First-principles data

Calculations on CsAuAs4O6 [P6/mmm, #191] with vdW-DF3-opt2 yield a density of 5.30 g/cm³ and an energy above competing phases of 61 meV/atom.
Calculations on KNdBe4P4 [P-3m1] with r2SCAN yield a density of 3.26 g/cm³ and a states at Fermi level of 0.143 per eV per atom.
With r2SCAN+D4, we obtain for thorium nitride bromide (ThNBr) [P4/nmm, #129] a density of 8.41 g/cm³ and an energy above competing phases of -335 meV/atom.
With PBE, we obtain for Y2PdCu [Fm-3m, #225] a density of 6.72 g/cm³, an energy above competing phases of 30 meV/atom, a cohesive energy of 4.46 eV/atom and a states at Fermi level of 0.76 per eV per atom.
With r2SCAN, we obtain for LiRuGe [R-3m, #166] a density of 5.98 g/cm³, a cohesive energy of 4.05 eV/atom and a states at Fermi level of 0.613 per eV per atom.
Calculations on ThRu3B2 [P6/mmm] with r2SCAN yield a density of 11.41 g/cm³, an energy above competing phases of 18 meV/atom, a cohesive energy of 6.75 eV/atom and a states at Fermi level of 0.64 per eV per atom.
Calculations on BaBr2·2H2O [P4/nmm, #129] with r2SCAN yield a density of 3.81 g/cm³ and a cohesive energy of 3.72 eV/atom. Experiment gives BaBr2(H2O)2 (C2/c) a density of 3.69 g/cm³ (specific gravity).
Calculations on Pd4Se [Cmcm] with r2SCAN yield a density of 9.57 g/cm³, an energy above competing phases of 44 meV/atom, a cohesive energy of 3.92 eV/atom and a states at Fermi level of 0.99 per eV per atom. Experimentally, Pd4Se (P-421c) has a density of 10.74 g/cm³ (pycnometry).
Calculations on TbNi4Ga [F-43m, #216] with r2SCAN yield a density of 9.55 g/cm³, an energy above competing phases of 97 meV/atom and a states at Fermi level of 0.70 per eV per atom.
Calculations on Al3BC3 [P6_3/mmc, #194] with r2SCAN yield a density of 2.67 g/cm³, an energy above competing phases of 6 meV/atom and a cohesive energy of 5.90 eV/atom. Experimentally, Al3BC3 (phase not stated) has a density of 2.58 g/cm³ (ceramic).
With r2SCAN, we obtain for potassium nitrite (KNO2) [Imm2, #44] a density of 1.92 g/cm³, an energy above competing phases of 17 meV/atom and a cohesive energy of 3.81 eV/atom. Experiment gives KNO2 (phase not stated) a density of 1.915 g/cm³ (specific gravity).
With r2SCAN, we obtain for AcRuGa2 [Cmcm, #63] a density of 9.05 g/cm³, an energy above competing phases of 64 meV/atom, a cohesive energy of 4.39 eV/atom and a states at Fermi level of 0.42 per eV per atom.
Calculations on lead metatantalate (PbTa2O6) [C2/c, #15] with r2SCAN yield a density of 9.32 g/cm³, an energy above competing phases of 7 meV/atom and a cohesive energy of 6.74 eV/atom.
With r2SCAN, we obtain for Li3SiBO5 [Pna2_1, #33] a density of 2.72 g/cm³ and a cohesive energy of 5.61 eV/atom.
Calculations on BaAg4S3 [P1, #1] with r2SCAN+rVV10 yield a density of 6.03 g/cm³ and a cohesive energy of 3.70 eV/atom.
With r2SCAN, we obtain for Cs2BeSiO4 [F-43m, #216] a density of 5.27 g/cm³, an energy above competing phases of 55 meV/atom and a cohesive energy of 5.21 eV/atom.
With r2SCAN, we obtain for NiGe2Te2Se2 [R-3m, #166] a density of 6.11 g/cm³, a cohesive energy of 3.34 eV/atom and a states at Fermi level of 0.398 per eV per atom.
Calculations on LaRhZn [Pnma] with r2SCAN yield a density of 8.29 g/cm³, an energy above competing phases of 6 meV/atom, a cohesive energy of 4.30 eV/atom and a states at Fermi level of 0.49 per eV per atom.
With r2SCAN, we obtain for sodium orthoborate (Na3BO3) [P6_3/m, #176] a density of 2.51 g/cm³, an energy above competing phases of 30 meV/atom and a cohesive energy of 4.68 eV/atom.
With r2SCAN, we obtain for LaPtP [P6_3/mmc, #194] a density of 9.52 g/cm³, an energy above competing phases of -88 meV/atom, a cohesive energy of 5.88 eV/atom and a states at Fermi level of 0.29 per eV per atom.
Calculations on TlAlSi2As4 [C2/m] with r2SCAN+rVV10 yield a density of 4.68 g/cm³, an energy above competing phases of 43 meV/atom and a cohesive energy of 3.67 eV/atom.
Calculations on dihafnium selenide (Hf2Se) [P-3m1, #164] with r2SCAN+rVV10 yield a density of 11.67 g/cm³, an energy above competing phases of 24 meV/atom, a cohesive energy of 6.29 eV/atom and a states at Fermi level of 0.31 per eV per atom.
Calculations on NaSrPO4 [C2/m, #12] with r2SCAN+rVV10 yield a density of 3.70 g/cm³, an energy above competing phases of 48 meV/atom and a cohesive energy of 5.44 eV/atom.
With r2SCAN, we obtain for Rh7Zn4P6 [Im-3m, #229] a density of 8.25 g/cm³, an energy above competing phases of 115 meV/atom, a cohesive energy of 4.33 eV/atom and a states at Fermi level of 0.23 per eV per atom.